Simulation summary

When trigonal AgTi$_3$Se$_6$ [P-3m1, #164] is calculated with vdW-DF-cx, the density of states within about 0.2 eV of the Fermi level is 0.454 states/eV per atom.

We ran SCAN on hexagonal TaMoS$_2$Te$_2$ [P-6m2, #187] (+1.6% strain applied along the [0001] axis) and found that its density of states within about 0.2 eV of the Fermi level is 0.672 states/eV per atom.

We ran DFT-PBEsol on cubic Hf$_3$ZrN$_4$ [Pm-3m, #221] and found that its density of states within about 0.2 eV of the Fermi level is 0.311 states/eV per atom, its shear modulus (Hill average) is 168.0 GPa, its Young's modulus (Hill average) is 420.5 GPa, its elastic constant C11 is 636.1 GPa, its elastic constant C12 is 104.7 GPa and its elastic constant C44 is 122.5 GPa.

When delta2-molybdenum mononitride (-4.5% strain applied along the [0001] axis) is calculated with DFT-PBE, the density of states within about 0.2 eV of the Fermi level is 0.459 states/eV per atom, the mean Fermi velocity is 6.799 10⁵ m/s, the energy relative to the unstrained cell is 43.40 meV/atom and the uniaxial stress, positive in tension is -30.26 GPa.

When B2 PtMn [Pm-3m] is calculated with DFT-PBE (remark: not the ground state; doubtful), the density of states within about 0.2 eV of the Fermi level is 0.674 states/eV per atom, the mean Fermi velocity is 4.599 10⁵ m/s and the spin polarisation near the Fermi level is -49.76 %.

We ran DFT-PBE on rock salt zirconium nitride [Fm-3m, #225] ((001) biaxial strain, ε = +3%) and found that its density of states within about 0.2 eV of the Fermi level is 0.351 states/eV per atom, its mean Fermi velocity is 9.596 10⁵ m/s, its energy relative to the unstrained cell is 34.72 meV/atom and its mean in-plane stress, positive in tension is 14.36 GPa.

We ran DFT-r2SCAN on trigonal Ga$_2$NP [P3m1, #156] (uniaxial ε_[0001] = +2.4%, ε$_⊥$ = 0) and found that its density of states within about 0.2 eV of the Fermi level is 0.074 states/eV per atom, its energy relative to the unstrained cell is 7.589 meV/atom and its uniaxial stress, positive in tension is 6.208 GPa.

When orthorhombic FePtPdNi [Pmmm, #47] is calculated with DFT-PBEsol, the density of states within about 0.2 eV of the Fermi level is 0.876 states/eV per atom, the mean Fermi velocity is 2.987 10⁵ m/s, the spin polarisation near the Fermi level is -57.56 % and the largest spin moment on one atom is 3.120 μB.

When monoclinic CoNiGeSi [Pm, #6] is calculated with DFT-r2SCAN, the density of states within about 0.2 eV of the Fermi level is 0.328 states/eV per atom.

When C16 Zr2Ni [I4/mcm] (+1.5% biaxial strain in the (100) plane) is calculated with DFT-PBEsol, the density of states within about 0.2 eV of the Fermi level is 1.028 states/eV per atom, the energy relative to the unstrained cell is 3.045 meV/atom and the mean in-plane stress, positive in tension is 1.817 GPa.

When CoPdGe2 [P21] is calculated with DFT-r2SCAN, the density of states within about 0.2 eV of the Fermi level is 0.468 states/eV per atom.

When hexagonal NbP (niobium phosphide) [P6$_3$/mmc, #194] is calculated with DFT-PBE, the density of states within about 0.2 eV of the Fermi level is 0.722 states/eV per atom.

We ran DFT-PBEsol on tetragonal Zr$_2$AgCuSi$_4$ [P-4m2, #115] and found that its density of states within about 0.2 eV of the Fermi level is 0.396 states/eV per atom.

When SrCd2Si2 [P-3m1] is calculated with DFT-PBE, the density of states within about 0.2 eV of the Fermi level is 0.659 states/eV per atom.

We ran DFT-PBEsol on orthorhombic SrCu$_2$O$_3$ [Cmmm, #65] (P = 3 GPa) and found that its density of states within about 0.2 eV of the Fermi level is 0.305 states/eV per atom.

We ran DFT-PBE on tetragonal La$_2$CoO$_4$ [I4/mmm, #139] and found that its density of states within about 0.2 eV of the Fermi level is 0.340 states/eV per atom, its spin polarisation near the Fermi level is -74.72 % and its largest spin moment on one atom is 1.910 μB. Experimentally, La2CoO4 (Cmce) has an ordered moment of 2.9 μB (for Co).

We ran DFT-r2SCAN on AlCu [P4/mmm] (-2% biaxial strain in the (110) plane) and found that its density of states within about 0.2 eV of the Fermi level is 0.276 states/eV per atom, its mean Fermi velocity is 9.216 10⁵ m/s, its energy relative to the unstrained cell is 9.646 meV/atom and its mean in-plane stress, positive in tension is -6.113 GPa.

When ZrW [Cmmm] (on the lattice of ZrTa) is calculated with DFT (LDA), the density of states within about 0.2 eV of the Fermi level is 1.319 states/eV per atom and the mean Fermi velocity is 4.827 10⁵ m/s.

We ran DFT-PBEsol on rhombohedral AgAu$_5$AlSn [R3m, #160] and found that its density of states within about 0.2 eV of the Fermi level is 0.285 states/eV per atom.

When tetragonal PbZn$_4$Se$_5$ [I4/mmm, #139] (P = 4.5 GPa) is calculated with DFT-PBEsol (remark: doubtful), the density of states within about 0.2 eV of the Fermi level is 0.170 states/eV per atom.

We ran DFT-PBEsol on tetragonal titanium hydride ((110) biaxial strain, ε = -1%) and found that its density of states within about 0.2 eV of the Fermi level is 0.337 states/eV per atom, its mean Fermi velocity is 2.615 10⁵ m/s, its energy relative to the unstrained cell is 0.414 meV/atom and its mean in-plane stress, positive in tension is -1.107 GPa.

When SrPtAs [P63/mmc] (-1.2% uniaxial strain along [1-100]) is calculated with DFT-r2SCAN, the density of states within about 0.2 eV of the Fermi level is 0.564 states/eV per atom, the energy relative to the unstrained cell is 1.032 meV/atom and the uniaxial stress, positive in tension is -1.237 GPa.

We ran DFT-r2SCAN on orthorhombic Li$_3$RuC$_4$ [Immm, #71] (keeping the Sc$_3$RuC$_4$ lattice) and found that its density of states within about 0.2 eV of the Fermi level is 0.300 states/eV per atom.

When FePt [Pm-3m] is calculated with DFT-PBEsol (remark: not the ground state), the density of states within about 0.2 eV of the Fermi level is 1.381 states/eV per atom, the mean Fermi velocity is 3.081 10⁵ m/s, the spin polarisation near the Fermi level is -82.32 % and the largest spin moment on one atom is 2.961 μB. Measurements on FePt (CuAuI type, P4/mmm) find an ordered moment of 2.8 μB (for Fe, 300 K, ordered, moment parallel to c, neutron diffraction).

When monoclinic Ag$_3$Cu$_3$Sn$_2$ [Pm, #6] is calculated with revPBE, the density of states within about 0.2 eV of the Fermi level is 0.230 states/eV per atom.

We ran rev-vdW-DF2 on cubic ZnAl [Fd-3m, #227] (keeping the LiAl lattice) (remark: doubtful) and found that its density of states within about 0.2 eV of the Fermi level is 0.345 states/eV per atom.

When trigonal AlB$_3$N$_2$P$_2$ [P3m1, #156] is calculated with DFT (LDA), the density of states within about 0.2 eV of the Fermi level is 0.165 states/eV per atom.

When NiAgCu2 [R3m] (+2% uniaxial strain along [0001]) is calculated with DFT-PBE, the density of states within about 0.2 eV of the Fermi level is 0.581 states/eV per atom, the mean Fermi velocity is 5.125 10⁵ m/s, the energy relative to the unstrained cell is 2.657 meV/atom and the uniaxial stress, positive in tension is 3.277 GPa.

When alabandite (manganese sulfide) is calculated with DFT-r2SCAN (remark: not the ground state), the density of states within about 0.2 eV of the Fermi level is 0.131 states/eV per atom, the spin polarisation near the Fermi level is 28.41 %, the shear modulus (Hill average) is 43.50 GPa, the Young's modulus (Hill average) is 109.8 GPa, the elastic constant C11 is 131.8 GPa and the elastic constant C12 is 49.36 GPa. As measured, it has a C11 of 143 GPa (NaCl structure) and a C12 of 74 GPa (NaCl structure).

We ran PBE+D3(BJ) on AuAgZn2 [Fm-3m] and found that its density of states within about 0.2 eV of the Fermi level is 0.236 states/eV per atom and its mean Fermi velocity is 14.32 10⁵ m/s.

When hexagonal GaP (gallium phosphide) [P6$_3$/mmc, #194] (P = 3 GPa) is calculated with rev-vdW-DF2, the density of states within about 0.2 eV of the Fermi level is 0.103 states/eV per atom.

We ran DFT-PBEsol on a two-dimensional (2D) nanosheet of ReSSe and found that its density of states within about 0.2 eV of the Fermi level is 0.537 states/eV per atom and its mean in-plane Young's modulus of the sheet is 132.1 N/m.